Simulation summary

crystal  case  functional  remark  quadrupole coupling C_Q of ⁶⁷Zn [MHz]
amorphous In-Zn oxide (In:Zn = 1:2)  Zn atom (bonded to 4 O; 3.03 Å from the defect) at an O vacancy holding two H (charge 0; as two H on metals; the missing O was bonded to 2 In and 2 Zn; nearest metals In at 2.1 Å, Zn at 2.2 Å, Zn at 2.4 Å, In at 2.8 Å and Zn at 3.0 Å)  HSE06 on r²SCAN geometries  such values missed their lab check; a learned potential made the glass; includes a lasting rearrangement of the glass  32.3